Calculated properties

Task: estimate the HSE06 result for a Zn dopant on a Hf site in hafnon (HfSiO4) (charge -1, spin 1/2, about Cs symmetry, nucleus: O with 1 Si at 1.62 Å, 1 Hf at 2.16 Å and 1 Zn at 2.16 Å, 2.59 Å from the atom with the most spin) (remark: this charge is never the stable one).
Answer: l = 1 component of the spin population in the atom's PAW sphere 0.018 electrons

Task: estimate the r2SCAN+rVV10 result for the band of the Si-O stretch of OH bonded to Si and Zn (one mode per cell) at the reacting site before the step Zn-O-H* + Hf(NMe2)4 → Zn-O-Hf(NMe2)3* + HNMe2 (earlier: ZnMe2 binds at O-H and loses Me as CH4, then H2O replaces the grafted group's Me with OH, releasing CH4) on α-cristobalite SiO2(101) with a single-silanol density of 4.9 nm⁻² (1.6 nm² cell) (remark: such values missed their lab check in r2SCAN+rVV10).
Answer: harmonic frequency 865 cm⁻¹ and harmonic frequency with H replaced by D 860 cm⁻¹

Task: estimate the ωB97M-V/SMD//B3LYP-D4 with 12 explicit outer waters and a learned potential's vibrations result for the aqueous conversion of [WO(C6H6O7)(OH)(H2O)] (octahedral, doublet, ligand bound by 1 alcohol OH and 2 carboxyl O, protonated at carboxyl O and coordinated alcohol O) to [W(C6H6O7)(OH)3(H2O)] (octahedral, doublet, ligand bound by 1 alcohol O and 1 carboxyl O, protonated at carboxyl O ×2) (balanced by liquid water; ligand, in any protonation state: citrate) (remark: not checked against measurements; unsure by about 10 kJ/mol).
Answer: standard free energy change ΔG° at 25 °C 11.0 kJ mol⁻¹

Q: What does HSE06//r2SCAN+rVV10 give for the removal of one surface atom as SiI(g) on Si(110), with one H on each top Si atom, after replacing 2.4 H per nm² by I (1.25 nm² cell) (remark: not checked against measurements; an upper bound)?
A: The removal energy at the easiest site found, with any ligands taken from the surface is 5.42 eV.